formula & functional & remark & result \\
\hline
silicon aluminum strontium oxide glass (Al/(Si+Al+Sr) = 0.15, Sr/(Si+Al+Sr) = 0.15) & r2SCAN+rVV10 & a learned potential made the glass & mean Born charge (Al) 2.64 e; mean Born charge (O) -1.67 e; mean Born charge (Si) 3.16 e; mean Born charge (Sr) 2.39 e \\
SiLaAlON glass (29.6 at.% Si, 5.1 at.% La, 1.8 at.% Al, 51.4 at.% O and 12.1 at.% N) & r2SCAN+rVV10 & a learned potential made the glass & mean Born charge (Al) 2.75 e; mean Born charge (La) 3.90 e; mean Born charge (N) -2.16 e; mean Born charge (O) -1.85 e; mean Born charge (Si) 3.24 e \\